{"formula": "HfNbN₂", "sg": "P-6m2", "xc": "SevenNet-l3i5 (machine-learned potential)", "ΔHf [eV/atom]": -1.45}
{"formula": "HfMoN₂", "sg": "P-3m1", "xc": "LAK", "remark": "doubtful: it includes the strain energy of another functional's geometry", "ΔHf [eV/atom]": -0.91}
{"formula": "AgCu₃InBi", "sg": "P-6m2", "xc": "LDA", "remark": "doubtful: it includes the strain energy of another functional's geometry", "ΔHf [eV/atom]": 0.30}
{"formula": "Al₃N₂Sb", "sg": "P3m1", "xc": "LDA", "ΔHf [eV/atom]": -0.95}
{"formula": "InGaP₂", "sg": "P3m1", "xc": "PBE", "ΔHf [eV/atom]": -0.28}
{"formula": "Ge₂CO₆", "sg": "C222", "xc": "PBE", "ΔHf [eV/atom]": -1.22}
{"formula": "CdHgTe₂", "sg": "P3m1", "xc": "r²SCAN+D3(BJ)", "remark": "doubtful: it includes the strain energy of another functional's geometry", "ΔHf [eV/atom]": -0.34}
{"formula": "CrGeO₃", "sg": "R-3", "xc": "LDA", "remark": "doubtful: it includes the strain energy of another functional's geometry", "ΔHf [eV/atom]": -1.76}
{"formula": "GeHfO₃", "sg": "Pm-3m", "xc": "PBEsol", "ΔHf [eV/atom]": -2.14}
{"formula": "TiSiO₄", "sg": "Cmmm", "xc": "PBEsol", "ΔHf [eV/atom]": -2.86}
{"formula": "Co₂Ni", "sg": "P-3m1", "xc": "rSCAN", "remark": "doubtful: it includes the strain energy of another functional's geometry", "ΔHf [eV/atom]": 0.00}
{"formula": "Ge₂V₂Te₅", "sg": "P-3m1", "xc": "PET-OMat-S (machine-learned potential)", "remark": "doubtful: it includes the strain energy of another functional's geometry", "ΔHf [eV/atom]": -0.11}
{"formula": "NbSiC₂", "sg": "P3m1", "xc": "SevenNet-0 (machine-learned potential)", "ΔHf [eV/atom]": -0.07}
{"formula": "Zn₂STe", "sg": "Cm", "xc": "PBEsol", "ΔHf [eV/atom]": -0.54}
{"formula": "InB₃N₄", "sg": "P3m1", "xc": "RPBE", "remark": "doubtful: it includes the strain energy of another functional's geometry", "ΔHf [eV/atom]": -0.05}
{"formula": "WMo₂N₃", "sg": "C2/m", "case": "C2/m order with 33% unlike pairs", "xc": "PBEsol", "remark": "doubtful: it includes the strain energy of another functional's geometry", "ΔHf [eV/atom]": -0.54}
{"formula": "SrRuO₃", "sg": "Imma", "xc": "r2SCAN", "remark": "doubtful: it includes the strain energy of another functional's geometry", "ΔHf [eV/atom]": -2.05}
{"formula": "Cs₃NbO₈", "sg": "I-42m", "xc": "PBEsol", "ΔHf [eV/atom]": -1.51}
{"formula": "Al₄As₃Sb", "sg": "Amm2", "xc": "vdW-DF-C09", "ΔHf [eV/atom]": -0.38}
{"formula": "Ta₂NbC₃", "sg": "P-6m2", "xc": "PBE", "ΔHf [eV/atom]": -0.23}
{"formula": "Li2AuZnCd4", "sg": "R3m", "xc": "PET-OMAD-S (machine-learned potential)", "ΔHf [eV/atom]": -0.21}
{"formula": "AlB2-type NbB₂", "measured": "formation enthalpy = -251.2 kJ/mol (298 K)", "xc": "PBEsol", "ΔHf [eV/atom]": -0.79}
{"formula": "Cd3SiS", "sg": "P3m1", "xc": "r²SCAN+SOC", "remark": "doubtful: it includes the strain energy of another functional's geometry", "ΔHf [eV/atom]": 0.06}
{"formula": "Eu₃Ni₃Sb₄", "sg": "I-43d", "xc": "PBE+U", "ΔHf [eV/atom]": -0.53}